[an optimally tuned hybrid (PBE-based)] monoclinic wolframite scandium niobate: tuned fraction of short-range exact exchange = 23.0 %, WF spread Ω for the orbital used to tune the hybrid = 1.12 Å²
[an optimally tuned hybrid (PBE-based)] CsLaZnTe3 in #63: tuned fraction of short-range exact exchange = 37.3 %, WF spread Ω for the orbital used to tune the hybrid = 3.38 Å²
[an optimally tuned hybrid (PBE-based)] ordered Mg0.5Hg0.5SiP2 in #82: tuned fraction of short-range exact exchange = 23.4 %, WF spread Ω for the orbital used to tune the hybrid = 2.90 Å²
[an optimally tuned hybrid (PBE-based)] Ba5Ga6O14 in #36: tuned fraction of short-range exact exchange = 26.5 %, WF spread Ω for the orbital used to tune the hybrid = 1.38 Å²
[an optimally tuned hybrid (PBE-based)] stannite Cu2CdSiTe4 in I-42m: tuned fraction of short-range exact exchange = 31.4 %, WF spread Ω for the orbital used to tune the hybrid = 3.48 Å²
[an optimally tuned hybrid (PBE-based)] BaPbSi2O6 in #63: tuned fraction of short-range exact exchange = 30.3 %, WF spread Ω for the orbital used to tune the hybrid = 1.22 Å²
[an optimally tuned hybrid (PBE-based)] trigonal yttrium oxysulfide: tuned fraction of short-range exact exchange = 33.3 %, WF spread Ω for the orbital used to tune the hybrid = 2.20 Å²
[an optimally tuned hybrid (PBE-based)] Ca3AlAs3 in Pnma: tuned fraction of short-range exact exchange = 32.7 %, WF spread Ω for the orbital used to tune the hybrid = 3.20 Å²
[an optimally tuned hybrid (PBE-based)] ordered CuBSe0.5S1.5 in #5: tuned fraction of short-range exact exchange = 24.6 %, WF spread Ω for the orbital used to tune the hybrid = 3.93 Å²
[an optimally tuned hybrid (PBE-based)] monoclinic perovskite bismuth scandate: tuned fraction of short-range exact exchange = 20.9 %, WF spread Ω for the orbital used to tune the hybrid = 1.49 Å²
[an optimally tuned hybrid (PBE-based)] ordered Hf0.5Zr0.5O2 in #115: tuned fraction of short-range exact exchange = 25.6 %, WF spread Ω for the orbital used to tune the hybrid = 1.18 Å²